[PBEsol] LaNi2Ir3 (P6/mmm): cell volume per atom = 15.9 Å³/atom